Simulation summary

Calculations on RuCl₂ adsorbed on the Ru (0001) facet with rev-vdW-DF2 yield a shortest adsorbate-surface Ru-Ru bond length of 2.36 angstrom, a shortest adsorbate-to-substrate Cl–Ru bond distance of 2.42 angstrom and a longest Ru-Cl bond length in the adsorbate of 2.32 angstrom.